Simulation summary

We ran optB88-vdW//r2SCAN+rVV10 on bis(cyclopentadienyl)ruthenium adsorbed on a full inhibitor layer of butanethiol (bound by BuSH → C4H9S* + ½ H2; 6.1 per nm²) on bare Cu(111) (1.48 nm² cell) (remark: not checked against measurements) and found that its molecular adsorption energy (negative if bound) is -0.52 eV.
When bis(cyclopentadienyl)dimethylhafnium adsorbed on a full inhibitor layer of (dimethylamino)trimethylsilane (bound by SiMe3(NMe2) + H* → SiC3H9* + C2H7N; 2.8 per nm²) on amorphous SiO2 with 4.1 OH per nm² (1.45 nm² cell) is calculated with HSE06-D3(BJ)//r2SCAN+rVV10 (remark: not checked against measurements; one patch of a glass that a learned potential made; the slab has a lower form), the molecular adsorption energy (negative if bound) is -0.65 eV.
We ran rev-vdW-DF2//r2SCAN+rVV10 on HfCl4 adsorbed on a full inhibitor layer of acetic acid (bound by AcOH + OH* → C2H3O2* + H2O; 3.9 per nm²) on amorphous Ta2O5 with 4.7 OH per nm² (1.27 nm² cell) (remark: not checked against measurements; one patch of a glass that a learned potential made; the slab has a lower form) and found that its molecular adsorption energy (negative if bound) is -1.53 eV.
We ran optB88-vdW//r2SCAN+rVV10 on tricarbonyl(2,3-dimethylbutadiene)ruthenium adsorbed on a full inhibitor layer of acetic acid (bound by AcOH + NH2* → C2H3O2* + NH3; 4.3 per nm²) on amorphous Si₃N₄ film surface with NH₂ and NH site densities of 4.3 and 4.3 nm⁻², respectively (1.16 nm² supercell) (remark: not checked against measurements; one patch of a glass that a learned potential made; the slab has a lower form) and found that its molecular adsorption energy (negative if bound) is -0.92 eV.
When MoCl5 adsorbed on a full inhibitor layer of acetylacetone (enol) (bound by Hacac + OH* → C5H7O2* + H2O; 3.0 per nm²) on monoclinic ZrO₂(1̄11), hydroxylated (4.5 bridging OH per nm²) (1.33 nm² supercell) is calculated with HSE06-D3(BJ)//r2SCAN+rVV10 (remark: not checked against measurements; includes a rearrangement of the surface; the adsorbed precursor is ionized, so this holds only at about one per cell), the molecular adsorption energy (negative if bound) is -0.69 eV.
When 2,2,6,6-tetramethyl-3,5-heptanedione (enol) adsorbed on amorphous Al2O3 with 7.2 OH per nm² (2.22 nm² cell) is calculated with rev-vdW-DF2//r2SCAN+rVV10 (remark: not checked against measurements; one patch of a glass that a learned potential made; the slab has a lower form), the molecular adsorption energy (negative if bound) is -1.27 eV.
We ran rev-vdW-DF2//r2SCAN+rVV10 on tricarbonyl(trimethylenemethane)ruthenium adsorbed on a full inhibitor layer of trimethoxy(propyl)silane (bound by Si(nPr)(OMe)3 → SiC6H15O3* + ½ H2; 1.8 per nm²) on pristine Pt(111) (1.67 nm² supercell) (remark: not checked against measurements) and found that its molecular adsorption energy (negative if bound) is -0.45 eV.
We ran optB88-vdW//r2SCAN+rVV10 on bis(cyclopentadienyl)dimethylhafnium adsorbed on a full inhibitor layer of bis(dimethylamino)dimethylsilane (bound by SiMe2(NMe2)2 → SiC4H12N* + C2H6N*; 1.3 per nm²) on pristine W(110) (1.48 nm² supercell) (remark: not checked against measurements) and found that its molecular adsorption energy (negative if bound) is -0.89 eV.
We ran rev-vdW-DF2//r2SCAN+rVV10 on GeH4 adsorbed on amorphous HfO₂ with 6.7 OH/nm² (1.19 nm² supercell) (remark: not checked against measurements; one patch of a glass that a learned potential made) and found that its molecular adsorption energy (negative if bound) is -0.32 eV.
We ran rev-vdW-DF2//r2SCAN+rVV10 on MoCl5 adsorbed on a full inhibitor layer of pyridine (bound by pyridine → C5H4N* + ½ H2; 4.6 per nm²), less one molecule per cell, on pristine Mo(110) (1.54 nm² supercell) (remark: not checked against measurements; the adsorbed precursor is ionized, so this holds only at about one per cell) and found that its molecular adsorption energy (negative if bound) is -1.99 eV.
We ran optB88-vdW//r2SCAN+rVV10 on ethanethiol adsorbed on bare (100) face of TiN (1.16 nm² supercell) (remark: not checked against measurements) and found that its molecular adsorption energy (negative if bound) is -0.85 eV.
We ran ωB97M-V//r2SCAN+rVV10 on aniline adsorbed on (0001)-oriented wurtzite ZnO with a hydroxyl-terminated surface carrying 5.6 bridged OH groups/nm² (1.08 nm² supercell) (remark: not checked against measurements; includes a rearrangement of the surface; the polar slab has an unscreened field) and found that its molecular adsorption energy (negative if bound) is -1.66 eV.
When (diisopropylamino)silane adsorbed on a full inhibitor layer of (dimethylamino)trimethylsilane (bound by SiMe3(NMe2) → SiC5H14N* + ½ H2; 1.9 per nm²) on pristine Ru(0001) (1.57 nm² supercell) is calculated with optB88-vdW//r2SCAN+rVV10 (remark: not checked against measurements), the molecular adsorption energy (negative if bound) is -0.69 eV.
We ran r2SCAN+rVV10 on MoOCl4 adsorbed on AlN(0001) with θ(NH₂) = 0.75 and θ(NH₃) = 0.25 per top-layer Al atom (1.00 nm² supercell) (remark: not checked against measurements; an electron probably moves on adsorption; the adsorbed molecule is an ion; the polar slab has an unscreened field) and found that its molecular adsorption energy (negative if bound) is -0.87 eV.
We ran rev-vdW-DF2//r2SCAN+rVV10 on bis(ethylcyclopentadienyl)ruthenium adsorbed on a full inhibitor layer of aniline (bound by aniline + OH* → C6H6N* + H2O; 4.2 per nm²) on Cu2O(100) with 5.6 bridging OH per nm² (a model of copper's native oxide) (1.43 nm² cell) (remark: not checked against measurements) and found that its molecular adsorption energy (negative if bound) is -0.61 eV.